DFT results

crystal  space group  case  method  remark  result
rhombohedral Pb$_4$CdSTe$_4$  R$\bar{3}$m, No. 166  biaxially strained by +1.6% in the (0001) plane, cell otherwise fixed  r2SCAN  -  strain-induced change in total energy 5.178 meV per atom; average in-plane stress (tensile positive) 1.580 GPa
Bi2GeO5  Cmc21  +2% biaxial strain in the (001) plane  PBEsol  -  strain-induced change in total energy 6.333 meV per atom; average in-plane stress (tensile positive) 3.381 GPa
trigonal ordered Mg$_{0.5}$Zn$_{0.5}$O  P3m1, No. 156  uniaxial strain ∥ [0001]: +4.5%  rigid-ion Morse (force field)  -  strain-induced change in total energy 6.703 meV per atom; stress along the uniaxial loading direction (positive for tension) 4.588 GPa
triclinic Zn$_2$Ge$_2$P$_2$SbAs  P1, No. 1  ε$_{biax}$ = +0.8% in the (001) plane  LDA  -  strain-induced change in total energy 0.996 meV per atom; average in-plane stress (tensile positive) 0.896 GPa
orthorhombic Si$_4$C$_3$Ge  Pmm2, No. 25  ε$_{biax}$ = +2% in the (001) plane  HSE06  doubtful  strain-induced change in total energy 9.616 meV per atom
Rb2NaInI4  P2/m  -1.5% biaxial strain in the (100) plane  PET-OMAD-S+D3(BJ) (machine-learned potential)  -  strain-induced change in total energy 0.781 meV per atom; average in-plane stress (tensile positive) -0.214 GPa
rhombohedral ordered AlP$_{0.6}$Sb$_{0.4}$  R3m, No. 160  ε$_{biax}$ = -1.5% in the (10$\bar{1}$0) plane  r2SCAN+D3(BJ)  -  strain-induced change in total energy 5.219 meV per atom; average in-plane stress (tensile positive) -2.389 GPa
2H-cuprous aluminate  P6$_3$/mmc, No. 194  ε$_{biax}$ = +1.6% in the (10$\bar{1}$0) plane  optB88-vdW  -  strain-induced change in total energy 6.932 meV per atom; average in-plane stress (tensile positive) 6.897 GPa